First-principles data

Bismuth on the lead site (site 2 of 3) in Pb₃CdSnTe₅ in Cm, No. 8 (1 out of 9) was studied in DFT (PBEsol), where its unit-cell parameter a equals 7.663 angstrom, its cell length b equals 4.497 angstrom, its lattice parameter c equals 18.53 angstrom, its mean dopant-site bond length (CN = 6) equals 3.158 angstrom and its atomic volume change ΔΩ/Ω0 equals 0.020 %.